Simulation summary

[GGA-PBE] GaAs (gallium arsenide) (remark: doubtful: the gap is so narrow that the bands may be crossed or inverted): calculated band gap = 0.1 eV [expt.: band gap 1.4 eV (300 K)]
[GGA-PBEsol] perovskite gadolinium scandate, +1.6% uniaxial strain along [010]: calculated band gap = 3.3 eV
[r²SCAN] monoclinic cesium hydrogen sulfate, -1.5% biaxial strain in the (100) plane: calculated band gap = 6.0 eV
[GGA-PBE] LaN3O6 (R3m, rhombohedral), -3.6% biaxial strain in the (0001) plane: calculated band gap = 2.3 eV